| Crystal | System | Functional | Remark | Work function (WF) of the surface with the adsorbed species [eV] |
|---|---|---|---|---|
| Ir(111) with one fcc-bound O atom per four top-layer Ir atoms (2×2 periodicity) | reacted GaMe3 (split into CH3Ga (on Ir) and 2 × CH3 (on Ir)), coverage 0.98 per nm² | r2SCAN on r2SCAN+rVV10 geometries | other products may be lower | 4.92 |
| bare (111)-oriented copper surface | intact adsorbed CoCp(CO)2, coverage 1.14 per nm² | r2SCAN on r2SCAN+rVV10 geometries | - | 3.94 |
| O(2×1)/Mo(110) with threefold-hollow adsorption at θ_O = 0.5 | intact adsorbed tricarbonyl(2,3-dimethylbutadiene)ruthenium, coverage 0.89 per nm² | r2SCAN on r2SCAN+rVV10 geometries | at best metastable, as a reacted form is lower | 4.22 |
| Ru(0001), with a quarter layer of O in hcp hollows (2×2) | intact adsorbed B2H6, coverage 0.99 per nm² | r2SCAN on r2SCAN+rVV10 geometries | at best metastable, as a reacted form is lower | 4.89 |
| bare (111)-oriented rhodium surface | intact adsorbed Ru(EtCp)2, coverage 1.01 per nm² | r2SCAN on r2SCAN+rVV10 geometries | partly dissociated, with a bond stretched by over 18% | 3.46 |
| clean (100) surface of TiN | intact adsorbed MeCHO, coverage 0.86 per nm² | r2SCAN on r2SCAN+rVV10 geometries | - | 3.26 |
| clean (110) surface of RuAl | reacted N2O (split into N2 (on Ru) and O (on Al and Ru)), coverage 1.00 per nm² | r2SCAN on r2SCAN+rVV10 geometries | other products may be lower | 5.03 |